First-principles data

compound; symmetry; case; theory; remark; result
MgCdIn4O8; F-43m; -; GGA-PBE; doubtful; harmonic average of the effective mass of holes over crystal directions 7.513 mₑ
benitoite-type TiBaSi3O9; -; point defect Li_i^{0}, vs. pure elements, 28 atoms/cell; WC; doubtful: it includes the strain energy of another functional's geometry; formation enthalpy 0.05 eV